When a (0 1 0)-oriented surface of Ti<sub>2</sub>ZnN (Cmcm, No. 63) is calculated with r2SCAN+rVV10, the WF is 4.77 eV.